{"compound": "ordered Cd0.75Mg0.25S0.75Se0.25", "space_group": "P4/mmm", "method": "PET-MAD-S 1.6 (machine-learned potential)", "volume [Å³ per atom]": 20}
{"compound": "Ag2HgGeSe2Te2", "space_group": "Ama2", "method": "r²SCAN", "volume [Å³ per atom]": 30}
{"compound": "WMoRuNi", "space_group": "Pmm2", "method": "OFR2", "volume [Å³ per atom]": 14}
{"compound": "InGa5Te3Se3", "space_group": "Cm", "system": "at 1 GPa", "method": "r2SCAN+D3(BJ)", "volume [Å³ per atom]": 27}